bare Cu(111) slab, reaction [C7H8N]* + HfCl4 → Cl* + [C7H8N]HfCl3 at a full inhibitor layer of p-toluidine (bound by toluidine → C7H8N* + ½ H2; 4.0 per nm²), slab cell with a surface area of 1.48 nm² | r2SCAN+rVV10 | transition-state Hf–N distance (reacting atoms) 2.93 Å | transition-state Hf–Cl distance (reacting atoms) 2.50 Å | transition-state Cl–Cu distance (reacting atoms) 3.38 Å | transition-state N–Cu distance (reacting atoms) 2.08 Å
bare W(110), reaction [C6H6N]* + HfI4 → I* + [C6H6N]HfI3* at a full inhibitor layer of aniline (bound by aniline → C6H6N* + ½ H2; 2.7 per nm²), 1.48 nm² cell | r2SCAN+rVV10 | transition-state Hf–N distance (reacting atoms) 3.52 Å | transition-state Hf–I distance (reacting atoms) 2.98 Å | transition-state I–W distance (reacting atoms) 3.74 Å | transition-state N–W distance (reacting atoms) 2.84 Å